Computed values

Q: What does DFT-LDA give for Sn2AuAg3 (P-3m1)?
A: The volume is 19 Å³/atom.